Computed values

Q: What does r2SCAN+rVV10 give for tris(cyclopentadienyl)lanthanum adsorbed on a full inhibitor layer of butanethiol (bound by BuSH + OH* → C4H9S* + H2O; 3.3 per nm²) on amorphous HfO2 with 6.7×10¹⁴ OH/cm² (cell footprint 1.19 nm²) (remark: one patch of a glass that a learned potential made)?
A: The closest La···S contact, La of the molecule to S of an inhibitor is 3.12 Å, the vertical distance of the precursor's La above the undisturbed layer's highest heavy atom is -0.1 Å and the net molecular charge in the adsorbed state (Bader partitioning) is -0.03 e.